Calculated properties

isolated Mg atom on substrate-free 1H-WSe₂ single layer with a through-thickness Se divacancy, one Se atom missing from each face at the same lateral site by rev-vdW-DF2 on r2SCAN+rVV10 geometries (remark: the same calculation in r2SCAN+rVV10 missed its lab check) -> binding energy (at its deepest site, against the free atom, positive if bound) 0.66 eV, energy relative to the free atom (at the transition state for passing through) 2.01 eV, energy relative to an adatom on the pristine sheet (at its deepest site) -0.40 eV, energy relative to an adatom on the pristine sheet (at the transition state for passing through) 2.26 eV
single Ti atom on freestanding monolayer 1H-MoSe₂ with an O_Se substitutional defect in the upper face by r2SCAN+rVV10 (remark: this method missed its lab check) -> binding energy (at its deepest site, against the free atom, positive if bound) 3.30 eV, energy relative to the free atom (at the transition state for passing through) -1.62 eV, energy relative to bulk Ti (at its deepest site) 1.57 eV, energy relative to bulk Ti (at the transition state for passing through) 3.25 eV, energy relative to an adatom on the pristine sheet (at its deepest site) -1.32 eV, energy relative to an adatom on the pristine sheet (at the transition state for passing through) 0.36 eV
Ru in P63/mmc, Ti-Ti pair (Ti on Ru's site), 96-site supercell by PBEsol on rescaled r2SCAN geometries (remark: the same calculation in r2SCAN missed its lab check on indium's pairs in Cu and Ag) -> binding energy (of the most stable configuration found, positive if they attract) -0.005 eV
Zn single atom on pristine 2D hexagonal bilayer SiO₂, free-standing by rev-vdW-DF2 on r2SCAN+rVV10 geometries (remark: the same calculation in r2SCAN+rVV10 missed its lab check) -> binding energy (at its deepest site, against the free atom, positive if bound) 0.09 eV, energy relative to the free atom (at the transition state for passing through) 1.05 eV